Computed values

Bi2Sr2Ba (#164), in the BaSr2Sb2 lattice
functional: PBEsol+D3
theoretical band gap: 0.60 eV